DFT results

Calculations on gaseous Ga(allyl)⁻ (doublet, rearranged, anion of: (allyl)gallium) with ωB97X-D3(BJ) (remark: more diffuse functions might bind the anion more; the ion is at best metastable) yield a shortest d(Ga–C) of 2.238 Å. Calculations on gaseous [GaMe2Et]2 with PBE0-D3(BJ) yield a shortest Ga-C distance, centre to ligand of 1.964 Å, a longest Ga–C distance from central atom to ligand of 2.246 Å, a q_IAO of the central Ga of 0.81 e, a QTAIM atomic charge q(Ga) at the central atom of 1.31 e and a separation of the two central atoms of 2.562 Å. With ωB97X-D3(BJ), we obtain for gaseous GaMe2(OH) (name: hydroxodimethylgallium) a shortest central atom–ligand distance d(Ga–C) of 1.955 Å, a maximum Ga–C distance (central atom to ligand) of 1.965 Å, a Ga–O separation of 1.803 Å, a C-Ga-C bond angle of 130 °, a smallest angle subtended at gallium by its carbon and oxygen neighbours of 113 ° and a max. bond angle C-Ga-O of 117 °. Calculations on gaseous GaMe3(NCMe)⁺ (doublet, cation of: (acetonitrile)trimethylgallium) with ωB97X-D3(BJ) yield a shortest central atom–ligand distance d(Ga–C) of 1.939 Å, a maximum Ga–C distance (central atom to ligand) of 2.386 Å, a Ga–N separation of 2.084 Å, a smallest carbon–gallium–carbon angle of 99 °, a widest angle at gallium between two Ga–C bonds of 145 ° and a smallest angle subtended at gallium by its carbon and nitrogen neighbours of 94 °. Calculations on gaseous GaMe2(OSiMe3)⁻ (doublet, anion of: dimethyl(trimethylsiloxo)gallium) with ωB97X-D3(BJ) yield a shortest central atom–ligand distance d(Ga–C) of 2.023 Å, a maximum Ga–C distance (central atom to ligand) of 2.035 Å, a Ga–O separation of 1.907 Å, a C-Ga-C bond angle of 113 °, a smallest angle subtended at gallium by its carbon and oxygen neighbours of 104 ° and a max. bond angle C-Ga-O of 107 °. With ωB97X-D3(BJ), we obtain for gaseous GaMe2(vinyl)⁻ (doublet, anion of: dimethyl(vinyl)gallium) (remark: the ion is at best metastable) a shortest central atom–ligand distance d(Ga–C) of 2.012 Å, a maximum Ga–C distance (central atom to ligand) of 2.030 Å, a smallest carbon–gallium–carbon angle of 110 ° and a widest angle at gallium between two Ga–C bonds of 112 °. Calculations on gaseous GaMe2(CF3)⁺ (doublet, cation of: dimethyl(trifluoromethyl)gallium) with ωB97X-D3(BJ) yield a shortest central atom–ligand distance d(Ga–C) of 1.913 Å, a maximum Ga–C distance (central atom to ligand) of 2.682 Å, a smallest carbon–gallium–carbon angle of 94 ° and a widest angle at gallium between two Ga–C bonds of 170 °. With ωB97X-D3(BJ), we obtain for gaseous GaCpCl2⁺ (doublet, rearranged, cation of: dichloro(cyclopentadienyl)gallium) a shortest d(Ga–C) of 2.066 Å and a shortest d(Ga–Cl) of 2.090 Å. With ωB97X-D3(BJ), we obtain for gaseous GaMePh (name: methyl(phenyl)gallium) a shortest central atom–ligand distance d(Ga–C) of 1.981 Å, a maximum Ga–C distance (central atom to ligand) of 1.990 Å and a C-Ga-C bond angle of 117 °.